First-principles data

AlFe₂Pd₂ in R3̄m; PET-OMat-S (machine-learned potential); volume per atom: 13.7 A^3/atom